Within GAM, Ru2CoAl3 (space group P4/nmm) is found to have a DOS within ~0.4 eV of EF of 0.750 states/eV per atom.

Within r²SCAN+rVV10, a (111)-oriented surface of Ir6Al2B (space group Fm-3m) (13.6 Å slab) is found to have a DOS within ~0.2 eV of EF of 0.597 states/eV per atom.